HSE06 hybrid DFT run on c-silicon, C interstitial, in its lowest form at each charge (remark: a charge isn't stable at this strain) finished: charge transition level ε(0/-1) relative to the VBM at +2% biaxial strain in the (001) plane, most favorable defect orientation = 0.882 eV
HSE06 hybrid DFT run on zinc-blende SiGe, Zn at the Si position, an ordered alloy, in its lowest form at each charge (remark: a charge isn't stable at this strain; not checked against measurements) finished: charge transition level ε(0/-1) relative to the VBM at +2% biaxial strain in the (001) plane, most favorable defect orientation = -0.025 eV
HSE06 hybrid DFT run on cubic boron arsenide [F4̄3m], complex of a B vacancy and the H interstitial, in its lowest form at each charge (remark: it may have changed its form; not checked against measurements) finished: charge transition level ε(0/-1) relative to the VBM at +2% biaxial strain in the (001) plane, most favorable defect orientation = 0.436 eV